Within the free ion's multiplets, CeHSe (I4_1md, tetragonal) is found to have a free f ion's effective moment at 300 K of 2.6 μB. Within the free ion's multiplets, Cs2KEuF6 (Fm-3m) is found to have a free f ion's effective moment at 300 K of 3.1 μB. Rb3SmSb2 (Ibam, orthorhombic) was studied in the free ion's multiplets, where its free f ion's effective moment at 300 K equals 1.6 μB. Na3TmSb2 (Ia-3, cubic) was studied in the free ion's multiplets, where its free f ion's effective moment at 300 K equals 7.6 μB.